Simulation summary

With r²SCAN, we obtain for ScSiSb (space group P4/nmm, No. 129) an E_form of -0.48 eV/atom.
Calculations on GaFe3La2Ba4O12F2 (space group P4mm, No. 99) with r2SCAN+U yield a modulus of elasticity in shear of 59 GPa and a Young's modulus (Y) of 152 GPa.